Within r²SCAN+rVV10, a Cr adatom on Al(110) (remark: this method missed its lab check on metal adatoms; one such structure, met by chance) is found to have an adsorption energy from the free atom, once it has entered or rearranged the surface of -3.581 eV.